DFT results

At the r²SCAN+rVV10 level, tetragonal (P42/nmc) ZrO2 with Ti on 6.25% of the cation sites (clamped to the polar phase's (001) plane at +1% biaxial strain, in its own lowest orientation, one quasi-random Zr30Ti2O64 cell) (remark: the tetragonal cell is distorted, and is tetragonal only on average) shows a mean Bader charge of Ti of 2.33 e, a mean Bader charge of Zr of 2.69 e and a mean Bader charge of O of -1.33 e.